| formula | space group | theory | result | experimental value |
|---|---|---|---|---|
| ferroelectric TaLiO3 | R3c, No. 161 | r²SCAN | density 7.45 g/cm³; energy above competing phases -38 meV/atom; cohesive energy 6.56 eV/atom | density = 7.3 g/cm³ |
| Mo5Ta6Ti | P4/mmm, No. 123 | r2SCAN+rVV10 | volume 16.6 Å³ per atom | - |
| CuHgMn2O6 | P1 | r2SCAN+U | largest atomic moment 2.64 μB; magnetisation 0.00 T; lead of parallel spins over the best other order -30 meV per magnetic atom | - |
| Ir3Te2Se6 | R-3, No. 148 | r²SCAN | bulk modulus 85 GPa | - |